Computed values

Task: estimate the RPBE//r2SCAN+rVV10 result for the reaction H(surface) + 1/2 F2(g) → F(surface) + 1/2 H2(g) on 4H-SiC(0001), with one H on each top Si atom, after replacing 3.1 H per nm² by F (0.98 nm² cell) (remark: r2SCAN+rVV10 missed its lab check on metals; on the hexagonally stacked one of this polytype's two terraces).
Answer: average reaction energy from zero to this coverage -3.81 eV

Q: What does rev-vdW-DF2//r2SCAN+rVV10 give for the reaction AsH3(g) → AsH2* + H* (dissociative adsorption) at the two atoms of one dimer (bare Si and bare Si) on clean Si(001)-(2×1) under +3.0% biaxial strain (2.51 nm² cell) (remark: r2SCAN+rVV10 missed its lab check on barriers)?
A: The activation energy from the adsorbed state is 0.50 eV, the E_TS − E(separated reactants) is -0.35 eV and the activation energy of the reverse reaction is 2.00 eV.

Q: What does PBEsol + Boltzmann transport with a constant relaxation time give for hexagonal LuPtAs (P6_3/mmc, No. 194) (r2SCAN structure) (remark: the same calculation in r2SCAN missed its lab check on Hall coefficients for a constant mean free path; so anisotropic that a polycrystal's value can lie far from the mean)?
A: The normal Hall coefficient at 295 K (low field along a, negative for n-type conduction) is -4.47 ×10⁻¹⁰ m³/C, the ordinary part of the weak-field Hall coefficient at 295 K for H//c (R_H < 0 if electron-like) is 20.7 ×10⁻¹⁰ m³/C and the orientation-averaged normal Hall coefficient at 295 K (low field, negative for n-type conduction) is 3.91 ×10⁻¹⁰ m³/C.

Task: estimate the HSE06 on r2SCAN geometries result for a Ga atom (bonded to 4 O at 1.83 to 1.85 Å) in low-density amorphous InGaZnO4 (5.53 g/cm³) (defect-free, quenched sample 3) (remark: such values missed their lab check; a learned potential made the glass).
Answer: C_Q (e²qQ/h) of ⁷¹Ga -7.6 MHz